Computed values

We ran PET-OMat-S (machine-learned potential) on InGa3Sb3As (R3m, no. 160) (uniaxially strained by -3% along [11-20], zero transverse strain) and found that its ΔE vs. the undeformed cell is 7.738 meV atom⁻¹ and its uniaxial stress (tension positive) is -2.814 GPa.
When Sn2GeSeTe2 (P3m1) (-3% biaxial strain in the (0001) plane) is calculated with hybrid DFT (HSE06), the ΔE vs. the undeformed cell is 13.05 meV atom⁻¹ and the ⟨σ_∥⟩ (tension positive) is -2.539 GPa.
When Ge7Si (Cm) (+2.25% uniaxial strain along [100], other dimensions held) is calculated with rSCAN, the ΔE vs. the undeformed cell is 5.539 meV atom⁻¹ and the uniaxial stress (tension positive) is 3.486 GPa.
We ran DFT-PBEsol on In6TaVO8 (Pmm2, no. 25) (under biaxial strain of -0.8% in the (001) plane) and found that its ΔE vs. the undeformed cell is 0.499 meV atom⁻¹ and its ⟨σ_∥⟩ (tension positive) is -0.480 GPa.
We ran DFT (r2SCAN) on Zn3V2O8 (R-3m) (+2% biaxial strain in the (0001) plane) and found that its ΔE vs. the undeformed cell is 5.730 meV atom⁻¹ and its ⟨σ_∥⟩ (tension positive) is 4.050 GPa.
We ran DFT (LDA) on zincblende CdTe (sheared by +1.5% between the [001] and [110] axes) and found that its ΔE vs. the undeformed cell is 0.509 meV atom⁻¹ and its shear stress τ is 0.332 GPa.
When GeS2 (I-42d, no. 122) (under biaxial strain of +2% in the (100) plane) is calculated with MACE-MPA-0 (machine-learned potential), the ΔE vs. the undeformed cell is 3.542 meV atom⁻¹ and the ⟨σ_∥⟩ (tension positive) is 1.085 GPa.
When InGaMgO4 (R3m, no. 160) (under biaxial strain of +0.8% in the (0001) plane) is calculated with PET-OMAD-S+D3(BJ) (machine-learned potential), the ΔE vs. the undeformed cell is 1.215 meV atom⁻¹ and the ⟨σ_∥⟩ (tension positive) is 2.149 GPa.
We ran CHGNet 0.3.0 (machine-learned potential) on CoGe2 (Cmce) (-1% uniaxial strain along [100]) and found that its ΔE vs. the undeformed cell is 0.482 meV atom⁻¹ and its uniaxial stress (tension positive) is -0.922 GPa.
We ran Stillinger-Weber (force field) on Zn5S3Se2 (R3m) (-0.75% uniaxial strain along [0001]) and found that its ΔE vs. the undeformed cell is 0.344 meV atom⁻¹ and its uniaxial stress (tension positive) is -0.707 GPa.
When Zr3TiO8 (P-43m, no. 215) (under biaxial strain of -2.4% in the (001) plane) is calculated with MACE-MPA-0 (machine-learned potential), the ΔE vs. the undeformed cell is 15.85 meV atom⁻¹ and the ⟨σ_∥⟩ (tension positive) is -9.444 GPa.
When La2InO2 (I4/mmm, no. 139) (under biaxial strain of -0.8% in the (001) plane) is calculated with DFT-PBEsol, the ΔE vs. the undeformed cell is 0.903 meV atom⁻¹ and the ⟨σ_∥⟩ (tension positive) is -0.651 GPa.